Computed values

[r2SCAN meta-GGA] CuHg2InSe4 (Cm, no. 8): unit-cell edge length a = 15.74 Å, b = 4.228 Å, unit-cell edge length c = 7.297 Å, ρ = 6.900 g/cm³, mean NN distance = 2.525 Å, cell angle beta (conventional cell) = 117.5 degrees
[HSE06 hybrid DFT] ZrNbNiSi2(100) surface (C2/m, no. 12), 8.7 Å thick: calculated band gap = 0.00 eV
[DFT-LDA] Pb7SeTe6 (P-1), neutral Pb vacancy (site 1 of 4), 28-atom cell, from the pure elements (remark: doubtful: it includes the strain energy of another functional's geometry): energy of formation = 2.13 eV
[HSEsol] MnNi2(001) surface (I4_1/amd, no. 141), 16.2 Å thick: calculated band gap = 0.00 eV
[WC] V2PdAgS4 (P-3m1): electronic DOS in a window of about ±0.4 eV centered on the Fermi energy = 0.442 states/eV per atom
[HSE06 hybrid DFT] Y3Co2(0001) surface (P-3m1, no. 164), 11.6 Å thick (remark: doubtful: it includes the strain energy of another functional's geometry): surface energy per unit area = 0.73 J/m2
[DFT-LDA] Ca4Pd2N (I4/mmm, no. 139): electronic DOS in a window of about ±0.4 eV centered on the Fermi energy = 0.427 states/eV per atom
[HSE06 hybrid DFT] IrCo2Al(110) surface (P4/mmm, no. 123), 9.2 Å thick: electronic DOS in a window of about ±0.2 eV centered on the Fermi energy = 0.256 states/eV per atom, degree of spin polarisation around EF = -13.54 %, maximum spin magnetic moment on a single atom = 1.915 μB
[optPBE-vdW] MgY2Sc(110) surface (P4/mmm, no. 123), 7.4 Å thick: electronic DOS in a window of about ±0.2 eV centered on the Fermi energy = 2.050 states/eV per atom
[HSE06 hybrid DFT] ScSb3Se4Te2 (Cm, no. 8), 2D sheet, number of layers: 2 (remark: doubtful): EA = 5.61 eV
[MACE-MPA-0 (machine-learned potential)] Ta3Nb3W4Mo2 (I4/mmm, no. 139): mean atomic volume = 17.0 Å^3/atom
[DFT (PBEsol)] PdCu (R-3m, no. 166), neutral copper vacancy defect (Vac_Cu), 32-atom supercell, Pd-rich conditions: energy of formation = 1.22 eV
[MACE-MPA-0 (machine-learned potential)] SrIr2Si2(100) surface (P4/nmm, no. 129), 8.3 Å thick: surface energy per unit area = 1.29 J/m2
[r²SCAN+D3(BJ)-ATM] ScRuGa3 (Pm-3m, no. 221), cadmium at the gallium position (Cd_Ga) (14-fold site), 1 out of 18: substitution energy = 0.24 eV
[r2SCAN meta-GGA] Zr4AuN3 (P6_3/mmc, no. 194), carbon at the nitrogen position (C_N) (site 2 of 2), 1 out of 18: unit-cell edge length a = 3.268 Å, unit-cell edge length c = 24.73 Å, average bond length at the dopant site (6 nearest neighbors) = 2.278 Å, volume change per atom = 0.307 %
[r2SCAN meta-GGA] Ba2AuSn3 (Fmmm, no. 69): unit-cell edge length a = 9.618 Å, b = 10.17 Å, unit-cell edge length c = 16.61 Å